DFT results

| crystal | functional | remark | result |
|---|---|---|---|
| surface reaction CH2C(O)CHCC_ads → CCCHCO_ads + CH2_ads over Ru(10-11) | optB88-vdW//rev-vdW-DF2 | the same calculation in rev-vdW-DF2 missed its lab check | forward barrier Ea,fwd, referenced to the adsorbed reactant 1.07 eV |
| Br-transfer step from adsorbed Al(CH3)2Br to the Mo(111) surface, Al(CH3)2Br* → Al(CH3)2* + Br* | r²SCAN+rVV10//rev-vdW-DF2 | the same calculation in rev-vdW-DF2 missed its lab check | forward barrier Ea,fwd, referenced to the adsorbed reactant 0.23 eV; transition-state level on the energy profile, with the gas-phase reactant as zero -3.64 eV |